Crystal, System, Functional, Remark, Result
rutile TiO2 with 1 Sr for Ti and 2 Ta for Ti in 16 formula units, "lowest arrangement found, stress-free, space group P1, the ideal rutile cell's axes a ≤ b, single domain at 0 K and fixed strain", r2SCAN+rVV10 with PBEsol's Born charges and ε∞, "this method missed its lab check; the rutile cell can't hold a distortion that may lower it; the cell is polar, so this may be a frozen ferroelectric's response; undoped rutile TiO2 comes out much too soft", average static dielectric constant 144; εa(0) 120; εb(0) 130; static dielectric constant along c 181
tetragonal (P42/nmc) ZrO2 with La on 3.12% of the cation sites and H on 1.56% of the anion sites, "stress-free, one quasi-random Zr31LaO63H cell", HSE06 hybrid DFT, the same calculation in r2SCAN+rVV10 missed its lab check; functionals disagree widely, mean static k value at fixed strain 272.6; lowest principal static κ at fixed strain 18.9; intermediate principal value of the clamped static dielectric tensor 80.4; largest principal static dielectric constant at fixed strain 718.4
monoclinic P21/c Hf0.5Zr0.5O2 co-doped with Al (3.12%) and P (3.12%) on the cation sublattice, "no applied stress, one SQS realization with cell contents Hf15Zr15AlPO64", r2SCAN+rVV10, -, mean static k value at fixed strain 18.5; lowest principal static κ at fixed strain 15.4; intermediate principal value of the clamped static dielectric tensor 19.0; largest principal static dielectric constant at fixed strain 21.0
perovskite SrZrO3 with 1 Mg for Zr and 1 O vacancy in 8 formula units, "lowest arrangement found, stress-free, space group P1, pseudocubic axes a ≤ b ≤ c, single domain at 0 K and fixed strain", r2SCAN+rVV10 with PBEsol's Born charges and ε∞, this method missed its lab check, average static dielectric constant 29.1; εa(0) 32.4; εb(0) 27.6; static dielectric constant along c 27.2
polar orthorhombic (Pca21) Hf0.5Zr0.5O2 with Eu on 12.5% of the cation sites and compensating vacancies on 3.12% of the O sites, "stress-free, one quasi-random Hf14Zr14Eu4O62 cell", DFT (PBEsol), -, "mean static k value at fixed strain 25.9; κ along the long axis a (static, fixed strain) 22.1; clamped static relative permittivity along b 26.3; static dielectric constant along the polar c axis at fixed strain 29.2"
Al/W co-doped tetragonal HfO2 (P42/nmc) with 6.25% Al and 3.12% W on the cation sites, "no applied stress, one SQS realization with cell contents Hf29Al2WO64", DFT (PBEsol), "the same calculation in r2SCAN+rVV10 missed its lab check; the tetragonal cell is distorted, and is tetragonal only on average", mean static k value at fixed strain 26.8; lowest principal static κ at fixed strain 17.5; intermediate principal value of the clamped static dielectric tensor 28.9; largest principal static dielectric constant at fixed strain 34.0
Ba/Ta co-doped tetragonal Hf0.5Zr0.5O2 (P42/nmc) with 3.12% Ba and 6.25% Ta on the cation sites, "no applied stress, one SQS realization with cell contents Zr15Hf14Ta2BaO64", r2SCAN+rVV10, "this method missed its lab check; the tetragonal cell is distorted, and is tetragonal only on average", mean static k value at fixed strain 37.7; lowest principal static κ at fixed strain 19.7; intermediate principal value of the clamped static dielectric tensor 43.3; largest principal static dielectric constant at fixed strain 50.2
perovskite-phase SrZrO3 with 1 gallium substituted for zirconium and 1 hydrogen interstitial for every 8 formula units, "most stable configuration found, fully relaxed, P1 symmetry, pseudocubic a ≤ b ≤ c, clamped single-domain values at 0 K", r2SCAN+rVV10 with PBEsol's Born charges and ε∞, "this method missed its lab check; the cell is polar, so this may be a frozen ferroelectric's response", average static dielectric constant 32.1; εa(0) 29.5; εb(0) 30.8; static dielectric constant along c 35.8